First-principles data

crystal; space group; theory; calculated band gap [eV]
SnTa₂TiH₂; #47; r2SCAN; 0.0
Ga₂GeO₅; #12; HSE06; 4.6